Within optB88-vdW//rev-vdW-DF2, the reaction HCOOH* → HCOO* + H* on Ru(0001) precovered with 1.9 chd per nm² (1.59 nm² cell, chd: 1,3-cyclohexadiene) (remark: the same calculation in rev-vdW-DF2 missed its lab check on clean surfaces' barriers; any barrier to entering the layer is left out) is found to have a saddle-point energy with respect to the gaseous reactant of -0.70 eV. Within optB88-vdW//rev-vdW-DF2, CH₃OH(ads) → CH₃O(ads) + H(ads) on Mo(110) at a PF₃ precoverage of 3.6 nm⁻² (1.12 nm² of surface per periodic cell) (remark: the same calculation in rev-vdW-DF2 missed its lab check on clean surfaces' barriers; any barrier to entering the layer is left out) is found to have a saddle-point energy with respect to the gaseous reactant of -0.80 eV. Within optB88-vdW//rev-vdW-DF2, HCHO(ads) → CH₂(ads) + O(ads) on Ir(111) with 1.9 nm⁻² of preadsorbed hexafluoroacetylacetonate (1.61 nm² cell, hfac: hexafluoroacetylacetonate) (remark: the same calculation in rev-vdW-DF2 missed its lab check on clean surfaces' barriers; any barrier to entering the layer is left out) is found to have a saddle-point energy with respect to the gaseous reactant of 0.16 eV. the reaction HI* → H* + I* on Rh(111) precovered with 9.9 CO per nm² (1.01 nm² cell) was studied in optB88-vdW//rev-vdW-DF2 (remark: the same calculation in rev-vdW-DF2 missed its lab check on clean surfaces' barriers; any barrier to entering the layer is left out), where its saddle-point energy with respect to the gaseous reactant equals 0.00 eV.